DFT results

Crystal & Space group & Case & Method & Remark & Isotropic ⁵¹V hyperfine coupling a [MHz] & Axial ⁵¹V hyperfine coupling b (A∥ = a + 2b) [MHz] \\
\hline
tetragonal SrTiO3 & I4/mcm & vanadium (V, which isn't a vacancy) on Ti's site, charge -1, spin 1, about C1 symmetry, nucleus: V with 6 O at 1.96 to 2.03 Å, part of the defect and with the most spin & r²SCAN on HSE06 geometries & transition-metal guests' couplings missed their lab check; some of the distortion may be the host's own; the orbital term is left out, and may be large & -89.1 & 42.7 \\
4H-SiC & - & substitutional sulfur on the carbon site paired with substitutional vanadium on the silicon site, 4H polytype, charge 0, spin 3/2, on the quasi-cubic site of C and the quasi-cubic site of Si, about Cs symmetry, nucleus: V with 4 C at 2.02 to 2.49 Å and 1 S at 2.30 Å, part of the defect and with the most spin & PBEsol on HSE06 geometries & transition-metal guests' couplings missed their lab check; the orbital term is left out, and may be large & -61.1 & -8.12 \\
m-HfO$_{2}$ & - & substitutional vanadium on the hafnium site, charge -2, spin 3/2, about C1 symmetry, nucleus: V with 6 O at 2.04 to 2.29 Å, part of the defect and with the most spin & r²SCAN on HSE06 geometries & transition-metal guests' couplings missed their lab check; the orbital term is left out, and may be large & -118 & 4.37 \\
tetragonal rutile SnO$_{2}$ & - & substitutional vanadium on the tin site, charge 0, spin 1/2, about D2h symmetry, nucleus: V with 6 O at 1.95 to 1.97 Å, part of the defect and with the most spin & HSE06 & transition-metal guests' couplings missed their lab check; the orbital term is left out, and may be large & -111 & -109 \\